Simulation summary

r²SCAN+rVV10 gives MoF6 adsorbed on a full inhibitor layer of butylphosphonic acid (bound by BuPO3H2 + OH* → PC4H10O3* + H2O; 3.4 per nm²) on amorphous SiO2 with 4.1 OH per nm² (1.45 nm² cell) (remark: one patch of a glass that a learned potential made; the slab has a lower form) a nearest-neighbor distance from the molecule's F to inhibitor H of 1.88 angstrom, a nearest-neighbor distance from the molecule's Mo to inhibitor O of 2.14 angstrom, a vertical position of the precursor's Mo atom relative to the topmost non-hydrogen atom of the unperturbed layer, positive above of -6.1 angstrom and a Bader charge of the adsorbate of -0.26 e.
r²SCAN+rVV10 gives MoF6 adsorbed on a full inhibitor layer of butylphosphonic acid (bound by BuPO3H2 → PC4H10O3* + ½ H2; 5.6 per nm²), less one molecule per cell, on clean TiN (100) facet (slab cell with a surface area of 1.78 nm²) (remark: it binds more strongly between the inhibitors; the adsorbed precursor is ionized, so this holds only at about one per cell) a nearest-neighbor distance from the molecule's F to inhibitor H of 2.23 angstrom, a vertical position of the precursor's Mo atom relative to the topmost non-hydrogen atom of the unperturbed layer, positive above of -0.3 angstrom and a Bader charge of the adsorbate of -0.85 e.